Compound  Case  Theory  Remark  Lower limit of log10 of the uptake rate on Cu(111) over that on methoxylated cristobalite (150 °C)  Lower limit of log10 of the uptake rate on Cu(111) over that on methoxylated cristobalite (250 °C)  Lower limit of log10 of the uptake rate on Cu(111) over that on methoxylated cristobalite (350 °C)  Upper limit of log10 of the uptake rate on Cu(111) over that on methoxylated cristobalite (150 °C)  Upper limit of log10 of the uptake rate on Cu(111) over that on methoxylated cristobalite (250 °C)  Upper limit of log10 of the uptake rate on Cu(111) over that on methoxylated cristobalite (350 °C)
bare Cu(111) versus α-cristobalite SiO2(101) with 4.9 OCH3 per nm²  initial uptake of HfCl4 with no inhibitor, 10 Pa precursor partial pressure  transition-state theory on r²SCAN+rVV10 (no better than guessing on published processes)  this method missed its lab check on sticking probabilities; first steps on ideal surfaces, not a film's selectivity; the limits are for a further step that takes 1 s or no time; this approach missed its lab check on selectivity; uptake on methoxylated cristobalite may be too high  7.7  4.3  2.0  24.5  23.4  22.7